Computed values

Calculations on P$_{As}$ in InTa$_{4}$C$_{2}$As [#187] (1 in 4) with HSE12s yield a density of states within about 0.4 eV of the Fermi energy of 0.320 states/eV per atom.